Computed values

Crystal, System, Theory, Remark, Solute segregation energy from a bulk interstitial position in NiAl (negative for binding) [eV]
interstitial O at the Σ5 (210)[001] symmetric tilt grain boundary in NiAl with the CsCl structure, "most stable interstitial site, one solute atom per 0.73 nm²", DFT-r2SCAN, not checked against measurements, -2.22